First-principles data

[r²SCAN] F3Pu [P63/mmc]: density-of-states mass of conduction electrons = 17 m₀, effective DOS Nc (T = 300 K) = 1.7e+21 per cm³, energy offset of the next same-spin conduction band = 0.00 eV, separation between the spin-up and spin-down conduction band minima = 1.73 eV, hole effective mass = 46 m₀, DOS effective mass m*_DOS (holes) = 28 m₀
[r²SCAN] NaCu(IO3)3 [P-1]: density-of-states mass of conduction electrons = 11 m₀, effective DOS Nc (T = 300 K) = 8.8e+20 per cm³, energy offset of the next same-spin conduction band = 1.64 eV, separation between the spin-up and spin-down conduction band minima = 0.31 eV, hole effective mass = 12 m₀, DOS effective mass m*_DOS (holes) = 7.4 m₀
[r2SCAN+rVV10] Br9Hf2Rb [P2/c]: density-of-states mass of conduction electrons = 3.4 m₀, effective DOS Nc (T = 300 K) = 1.6e+20 per cm³, energy separation to the next conduction band = 0.06 eV, hole effective mass = 4.3 m₀, DOS effective mass m*_DOS (holes) = 5.0 m₀, NV (300 K) = 2.8e+20 per cm³
[r²SCAN] As2Cs3O8Sc [P-3m1]: density-of-states mass of conduction electrons = 0.71 m₀, effective DOS Nc (T = 300 K) = 1.5e+19 per cm³, energy separation to the next conduction band = 0.65 eV, hole effective mass = 4.7 m₀, DOS effective mass m*_DOS (holes) = 9.9 m₀, NV (300 K) = 7.8e+20 per cm³
[r2SCAN+U] CaNiPtO4 [Imma]: density-of-states mass of conduction electrons = 3.9 m₀, effective DOS Nc (T = 300 K) = 1.9e+20 per cm³, energy offset of the next same-spin conduction band = 0.00 eV, hole effective mass = 2.0 m₀, DOS effective mass m*_DOS (holes) = 3.5 m₀, NV (300 K) = 1.6e+20 per cm³
[r²SCAN] CrFInO4 [C2/m]: density-of-states mass of conduction electrons = 5.6 m₀, effective DOS Nc (T = 300 K) = 3.3e+20 per cm³, energy separation to the next conduction band = 0.36 eV, hole effective mass = 4.1 m₀, DOS effective mass m*_DOS (holes) = 4.5 m₀, NV (300 K) = 2.4e+20 per cm³
[r²SCAN] trigonal F6GeK2: density-of-states mass of conduction electrons = 0.66 m₀, effective DOS Nc (T = 300 K) = 1.4e+19 per cm³, energy separation to the next conduction band = 3.90 eV, hole effective mass = 14 m₀, DOS effective mass m*_DOS (holes) = 31 m₀, NV (300 K) = 4.4e+21 per cm³
[r2SCAN+rVV10] AgBaTe3Y [C2/m]: density-of-states mass of conduction electrons = 0.41 m₀, effective DOS Nc (T = 300 K) = 6.7e+18 per cm³, energy separation to the next conduction band = 0.58 eV, hole effective mass = 0.45 m₀, DOS effective mass m*_DOS (holes) = 0.62 m₀, NV (300 K) = 1.2e+19 per cm³
[r²SCAN] CsF8Hg2Tl [P2/m]: density-of-states mass of conduction electrons = 0.80 m₀, effective DOS Nc (T = 300 K) = 1.8e+19 per cm³, energy separation to the next conduction band = 2.02 eV, hole effective mass = 3.4 m₀, DOS effective mass m*_DOS (holes) = 4.0 m₀, NV (300 K) = 2e+20 per cm³
[r2SCAN+rVV10] ordered FrGa0.5Al0.5Se2 [C2]: density-of-states mass of conduction electrons = 0.29 m₀, effective DOS Nc (T = 300 K) = 3.9e+18 per cm³, energy separation to the next conduction band = 0.80 eV, hole effective mass = 2.0 m₀, DOS effective mass m*_DOS (holes) = 3.5 m₀, NV (300 K) = 1.6e+20 per cm³
[r2SCAN+U] NbO4Ti [P-1]: density-of-states mass of conduction electrons = 3.4 m₀, effective DOS Nc (T = 300 K) = 1.5e+20 per cm³, energy offset of the next same-spin conduction band = 0.04 eV, hole effective mass = 6.5 m₀, DOS effective mass m*_DOS (holes) = 5.9 m₀, NV (300 K) = 3.6e+20 per cm³
[r2SCAN+rVV10] Ce2Cs2S5 [Cmce]: density-of-states mass of conduction electrons = 12 m₀, effective DOS Nc (T = 300 K) = 1.1e+21 per cm³, energy separation to the next conduction band = 0.00 eV, hole effective mass = 1.8 m₀, DOS effective mass m*_DOS (holes) = 4.6 m₀, NV (300 K) = 2.5e+20 per cm³
[r2SCAN+U] Nb2O6W [P42/mnm]: density-of-states mass of conduction electrons = 1.6 m₀, effective DOS Nc (T = 300 K) = 5.2e+19 per cm³, energy offset of the next same-spin conduction band = 0.31 eV, hole effective mass = 1.5 m₀, DOS effective mass m*_DOS (holes) = 4.7 m₀, NV (300 K) = 2.6e+20 per cm³
[r²SCAN] BaO9TeW2 [P21]: density-of-states mass of conduction electrons = 7.1 m₀, effective DOS Nc (T = 300 K) = 4.8e+20 per cm³, energy separation to the next conduction band = 0.00 eV, hole effective mass = 5.6 m₀, DOS effective mass m*_DOS (holes) = 6.6 m₀, NV (300 K) = 4.3e+20 per cm³
[r²SCAN] In2O4Sr [Fd-3m]: density-of-states mass of conduction electrons = 0.31 m₀, effective DOS Nc (T = 300 K) = 4.3e+18 per cm³, energy separation to the next conduction band = 3.77 eV, hole effective mass = 4.5 m₀, DOS effective mass m*_DOS (holes) = 17 m₀, NV (300 K) = 1.7e+21 per cm³
[r2SCAN+rVV10] AuF12Ta2 [P-1]: density-of-states mass of conduction electrons = 19 m₀, effective DOS Nc (T = 300 K) = 2.1e+21 per cm³, energy offset of the next same-spin conduction band = 2.87 eV, separation between the spin-up and spin-down conduction band minima = 2.73 eV, DOS effective mass m*_DOS (holes) = 15 m₀, NV (300 K) = 1.5e+21 per cm³
[r2SCAN+rVV10] Cl4NaRbSr [P21/m]: density-of-states mass of conduction electrons = 0.47 m₀, effective DOS Nc (T = 300 K) = 8.1e+18 per cm³, energy separation to the next conduction band = 1.26 eV, hole effective mass = 2.4 m₀, DOS effective mass m*_DOS (holes) = 4.9 m₀, NV (300 K) = 2.7e+20 per cm³
[r²SCAN] MnN2Si [Pna21]: density-of-states mass of conduction electrons = 5.5 m₀, effective DOS Nc (T = 300 K) = 3.2e+20 per cm³, energy offset of the next same-spin conduction band = 0.02 eV, hole effective mass = 1.3 m₀, DOS effective mass m*_DOS (holes) = 2.5 m₀, NV (300 K) = 1e+20 per cm³
[r²SCAN] F4Fr3Rb [Cmmm]: density-of-states mass of conduction electrons = 0.36 m₀, effective DOS Nc (T = 300 K) = 5.5e+18 per cm³, energy separation to the next conduction band = 0.85 eV, hole effective mass = 2.0 m₀, DOS effective mass m*_DOS (holes) = 7.5 m₀, NV (300 K) = 5.1e+20 per cm³
[r2SCAN+rVV10] NaS4UY [Imma]: density-of-states mass of conduction electrons = 6.0 m₀, effective DOS Nc (T = 300 K) = 3.7e+20 per cm³, energy offset of the next same-spin conduction band = 0.00 eV, hole effective mass = 3.2 m₀, DOS effective mass m*_DOS (holes) = 4.3 m₀, NV (300 K) = 2.3e+20 per cm³
[r²SCAN] Ag2CaF8 [P4/mcc]: density-of-states mass of conduction electrons = 2.5 m₀, effective DOS Nc (T = 300 K) = 1e+20 per cm³, energy separation to the next conduction band = 0.10 eV, hole effective mass = 3.6 m₀, DOS effective mass m*_DOS (holes) = 4.0 m₀, NV (300 K) = 2e+20 per cm³
[r2SCAN+U] CoO4P [P21]: density-of-states mass of conduction electrons = 11 m₀, effective DOS Nc (T = 300 K) = 9.2e+20 per cm³, energy offset of the next same-spin conduction band = 0.00 eV, hole effective mass = 7.2 m₀, DOS effective mass m*_DOS (holes) = 11 m₀, NV (300 K) = 9.6e+20 per cm³
[r2SCAN+U] MgMn3O8Ti [P1]: density-of-states mass of conduction electrons = 2.3 m₀, effective DOS Nc (T = 300 K) = 8.7e+19 per cm³, energy offset of the next same-spin conduction band = 0.43 eV, hole effective mass = 3.6 m₀, DOS effective mass m*_DOS (holes) = 6.3 m₀, NV (300 K) = 3.9e+20 per cm³
[r²SCAN] O6PaRb3Sr2 [C2/m]: density-of-states mass of conduction electrons = 13 m₀, effective DOS Nc (T = 300 K) = 1.1e+21 per cm³, energy separation to the next conduction band = 0.40 eV, hole effective mass = 4.1 m₀, DOS effective mass m*_DOS (holes) = 8.3 m₀, NV (300 K) = 6e+20 per cm³
[r2SCAN+U] CoMg14O16V [P4/mmm]: density-of-states mass of conduction electrons = 20 m₀, effective DOS Nc (T = 300 K) = 2.2e+21 per cm³, energy offset of the next same-spin conduction band = 1.09 eV, DOS effective mass m*_DOS (holes) = 28 m₀, NV (300 K) = 3.7e+21 per cm³, energy offset ΔE to the next same-spin valence band = 0.00 eV
[r²SCAN] HgO9Ra3Ta2 [P-3m1]: density-of-states mass of conduction electrons = 1.1 m₀, effective DOS Nc (T = 300 K) = 2.9e+19 per cm³, energy separation to the next conduction band = 0.89 eV, hole effective mass = 0.86 m₀, DOS effective mass m*_DOS (holes) = 5.3 m₀, NV (300 K) = 3e+20 per cm³
[r²SCAN] Fr2PuF6 [P-3m1]: density-of-states mass of conduction electrons = 25 m₀, effective DOS Nc (T = 300 K) = 3.2e+21 per cm³, energy offset of the next same-spin conduction band = 0.20 eV, separation between the spin-up and spin-down conduction band minima = 0.95 eV, DOS effective mass m*_DOS (holes) = 28 m₀, NV (300 K) = 3.8e+21 per cm³
[r²SCAN] Na2MgO2 [P21/c]: density-of-states mass of conduction electrons = 0.39 m₀, effective DOS Nc (T = 300 K) = 6.1e+18 per cm³, energy separation to the next conduction band = 2.29 eV, hole effective mass = 5.5 m₀, DOS effective mass m*_DOS (holes) = 14 m₀, NV (300 K) = 1.3e+21 per cm³
[r2SCAN+U] Bi12FeO20 [I222]: density-of-states mass of conduction electrons = 6.7 m₀, effective DOS Nc (T = 300 K) = 4.3e+20 per cm³, energy offset of the next same-spin conduction band = 1.80 eV, separation between the spin-up and spin-down conduction band minima = 1.69 eV, hole effective mass = 8.4 m₀, DOS effective mass m*_DOS (holes) = 5.4 m₀
[r2SCAN+U] Fe2O7P2 [P21/c]: density-of-states mass of conduction electrons = 15 m₀, effective DOS Nc (T = 300 K) = 1.4e+21 per cm³, energy offset of the next same-spin conduction band = 0.00 eV, hole effective mass = 42 m₀, DOS effective mass m*_DOS (holes) = 29 m₀, NV (300 K) = 3.9e+21 per cm³
[r2SCAN+rVV10] C13H15F5OZn [P-1]: density-of-states mass of conduction electrons = 6.3 m₀, effective DOS Nc (T = 300 K) = 3.9e+20 per cm³, energy separation to the next conduction band = 0.08 eV, DOS effective mass m*_DOS (holes) = 17 m₀, NV (300 K) = 1.8e+21 per cm³, energy separation ΔE to the next valence band = 0.04 eV
[r2SCAN+rVV10] InTe2Y [P3m1]: density-of-states mass of conduction electrons = 2.6 m₀, effective DOS Nc (T = 300 K) = 1e+20 per cm³, energy separation to the next conduction band = 0.30 eV, hole effective mass = 0.32 m₀, DOS effective mass m*_DOS (holes) = 1.1 m₀, NV (300 K) = 3e+19 per cm³